DFT results

Formula & Case & Method & Remark & Result \\
\hline
tetragonal perovskite barium titanate & Ni dopant on a Ba site (Ni$_{\mathrm{Ba}}$) & r²SCAN with HSE06 band edges & the perfect host is probably unstable at 0 K; less sure for a partly filled d or f shell; the host's gap is unsure; this method missed its lab check & E(+/0) - E$_{VBM}$ 1.56 eV; E$_{CBM}$ - E(+/0) 1.74 eV; E(0/−) - E$_{VBM}$ 2.93 eV; E$_{CBM}$ - E(0/−) 0.38 eV \\
gaseous NF2Cl & name: chlorodifluoroamine & ωB97X-D3(BJ) & - & Hirshfeld charge of the nitrogen atom 0.08 e; Hirshfeld partial charge on each fluorine atom -0.05 e; Hirshfeld charge of the chlorine atom 0.03 e \\
wurtzite Ga0.75Sc0.25N with La on 12.5% of the cation sites & stress-free, one quasi-random Ga30Sc12La6N48 cell, single domain & r²SCAN+rVV10 & this method missed its lab check & piezoelectric strain coefficient d$_{33}$ 16.4 pm/V; piezoelectric strain coefficient d$_{31}$ -6.8 pm/V; piezoelectric strain coefficient d$_{15}$ -6.1 pm/V; piezoelectric strain coefficient d33,f of a laterally clamped film, along c 9.20 pm/V \\
product adduct in the gas-phase ligand-exchange reaction of TiF$_{4}$ with Al(CH$_{3}$)$_{3}$ to give Ti(CH$_{3}$)F$_{3}$ and Al(CH$_{3}$)$_{2}$F & 2S+1 = 1 & ωB97X-D3(BJ) & - & Al-F bond distance (bond that forms during the reaction) 1.81 Å; Mayer bond order for the aluminum–fluorine bond established in the course of the reaction 0.59 \\